DFT results

With r2SCAN+rVV10+SOC, we obtain for CaCsSCl (space group No. 160) an average volume per atom of 30.3 Å³/atom.
Calculations on Mg2CdZn2Se5 (space group I-4m2) with HISS (remark: without LO-TO splitting) yield a highest-frequency Γ mode without LO–TO splitting of 347 cm⁻¹.
With HSE06, we obtain for Pb7S5Se2 (space group No. 166) a calculated direct gap Eg,dir of 0.815 eV.
With HSE06, we obtain for CsTlSnF6 (space group No. 149) a calculated direct gap Eg,dir of 6.254 eV.
With r2SCAN, we obtain for HfSeH2 (space group No. 160) (-0.75% biaxial strain in the (0001) plane) a calculated direct gap Eg,dir of 0.957 eV.
Calculations on MgZn2P2 (space group P-3m1) with PBEsol yield an elastic tensor component C13 of 36.39 GPa, an elastic tensor component C33 of 141.8 GPa, an elastic tensor component C44 of 31.25 GPa, a Hill-averaged Poisson ratio of 0.271, a polycrystalline P-wave velocity of 5.676 km s⁻¹ and a shear sound speed (polycrystalline) of 3.181 km s⁻¹.
Calculations on Hg2SeTe (space group No. 160) with PBEsol yield an average volume per atom of 31.6 Å³/atom.
With PET-OMat-S (machine-learned potential), we obtain for Ag2B2SeTe3 (space group No. 5) (+1.5% biaxial strain in the (001) plane) an E_strained − E_unstrained of 2.423 meV/atom and a half-trace of the in-plane stress tensor (compression negative) of 1.037 GPa.